{"compound": "reaction MoCp(NO)* → Mo(NO)* + (Cp)* on Mo(321)", "method": "rev-vdW-DF2", "remark": "DFT didn't follow the whole path", "transition-state Mo–C bond length for the bond being broken [Å]": 3.52, "ν‡ (magnitude of the imaginary frequency, fixed slab) [cm-1]": 42, "total net Bader charge of the adsorbed species in the TS geometry [e]": -1.43, "ZPE correction to E_a,fwd [eV]": 0.10}